Simulation summary

Ti on Al's site next to Zn on Al's site in wurtzite AlN [P63mc] (charge -1, spin 1/2, about Cs symmetry, nucleus: Al with 4 N at 1.87 to 1.91 Å, 3.19 Å from the atom with the most spin, mean of 2 alike) was studied in DD-PBE0 on HSE06 geometries, where its e²qQ/h of ²⁷Al equals -2.85 MHz and its net unpaired spin inside the atomic Voronoi polyhedron equals 0.006 electrons.
Within HSE, the Hf_Al–Si_Al pair in θ-Al2O3 [C2/m] (charge -1, spin 1/2, on the Al site with 4 O at a mean 1.77 Å and the Al site with 6 O at a mean 1.93 Å, about Cs symmetry, nucleus: Al with 6 O at 1.82 to 2.03 Å, 4.59 Å from the atom with the most spin) is found to have an e²qQ/h of ²⁷Al of -5.74 MHz, a nuclear quadrupole coupling asymmetry η of 0.79, a net unpaired spin inside the atomic Voronoi polyhedron of 0.009 electrons, a local s-channel spin population (PAW-sphere projection) of 0.004 electrons, a local p-channel spin population (PAW-sphere projection) of 0.004 electrons and an integrated d spin density inside the atomic PAW sphere of 0.001 electrons.